1. K2Ba2GaBO6 in Cm: HSE06 (remark: doubtful: the cell and its end members may not have kept one structure) energy of mixing from KBaBO3 and KBaGaO3 in the C2/m structure 33.82 meV/atom